First-principles data

formula & symmetry & case & functional & magnetic moment per atom [μB/atom] \\
\hline
Cu2 Gd1 In1 & - & (110)-oriented film, approximately 9 Å thick, with Hf on the outermost Gd sites & r2SCAN & 0.92 \\
Mn2 Se3 & R-3 & - & optB88-vdW & 1.08 \\